Nb8PdCo7La8Ca8O48 (space group No. 1) | r2SCAN+U | volume 13 Å³/atom